Calculated properties

According to DFT (PBEsol), a neutral interstitial nitrogen atom (Nᵢ) in Sc₃ZnO in No. 176 (30-atom cell) has a density of states within about 0.4 eV of the Fermi level of 0.745 states/eV per atom. At the HSE06 hybrid DFT level, As substituting for Si in Cu5Si2S7 in P1 (1 in 4) shows a density of states within about 0.4 eV of the Fermi level of 0.293 states/eV per atom.